DFT results

PBEsol run on Bi2MnGeTe5 [P3m1] (remark: doubtful: it includes the strain energy of another functional's geometry) finished: formation enthalpy = -0.13 eV atom⁻¹
PBE run on yttrium lutetium oxide YLuO3 [P-3m1] finished: formation enthalpy = -3.58 eV atom⁻¹
PET-OMAD-S (machine-learned potential) run on BiAsSe2 [P3m1] (remark: doubtful: it includes the strain energy of another functional's geometry) finished: formation enthalpy = -0.19 eV atom⁻¹
PBE run on lithium manganese arsenide LiMnAs [P4/nmm] finished: formation enthalpy = -0.46 eV atom⁻¹
PBE run on potassium sodium niobium sulfide K2NaNb3S9 [P3m1] finished: formation enthalpy = -0.94 eV atom⁻¹
PBEsol run on Cd-Ce-Pd compound CdCePd [P-62m] finished: formation enthalpy = -0.52 eV atom⁻¹
PBEsol run on ordered NiGe0.25Si0.75 [Pm] (remark: doubtful: it includes the strain energy of another functional's geometry) finished: formation enthalpy = -0.51 eV atom⁻¹
PBEsol run on Ru-Pt-Ni-Al compound Ru2PtNiAl4 [P4/mmm] finished: formation enthalpy = -0.80 eV atom⁻¹